LDA predicts that a neutral P vacancy (site 2 of 3) in InAl4P3As2 in Cm (30-atom cell) (remark: doubtful) has a net spin moment of the cell of 0.000 μB and a largest spin moment on one atom of 0.000 μB.
HSE06@PBE gives an isolated sheet of GaB3N3As in Cm, monoclinic (1 layer thick) a calculated smallest direct gap of 1.651 eV.
MACE-MPA-0 (machine-learned potential) predicts that an isolated sheet of Hf3SnS6Se2 has an energy of mixing from Sn2S3Se and Hf2S3Se as such sheets of 35.90 meV/atom.
HSE06@PBE gives an isolated sheet of WMoO6 in Pm, monoclinic (2-layer-thick film) (remark: doubtful) an ionization potential of 8.77 eV.
GGA-PBE gives Sr2SnTiO6 in P4mm, tetragonal a volume of 13.2 Å³ per atom.
PET-OMat-S+D3(BJ) (machine-learned potential) predicts that neutral S_{Se} in a sheet of Ga2SeS (relative to the pure elements, supercell of 36 atoms) has a formation energy of -0.40 eV.
SevenNet-0 (machine-learned potential) gives NaYBi in I4/mmm a volume of 33.6 Å³ per atom.
r²SCAN gives the InAlP2 (100) surface in P-4m2, tetragonal (14.0-Å-thick slab) an ionization potential of 5.54 eV.
LDA gives neutral As_{i} in InGaAsSb in Pmm2, orthorhombic (periodic cell with 32 atoms) (remark: doubtful) a net spin moment of the cell of 0.449 μB and a largest spin moment on one atom of 0.115 μB.
PBE+D3(BJ) predicts that Bi_{Te} (site 3 of 3) in HfSeTe in P3m1, trigonal (dopant: Bi, 8.33%) has a density of states within about 0.4 eV of the Fermi level of 0.271 states/eV per atom.
PBE+D3(BJ) predicts that a sheet of Sb2SeSTe in P2/m (2 layers) has an electron affinity of 4.72 eV.
GGA-PBEsol predicts that the Li2TaNbO6 (010) surface in Amm2, orthorhombic (13.1-Å-thick slab) has an electron affinity of 4.32 eV.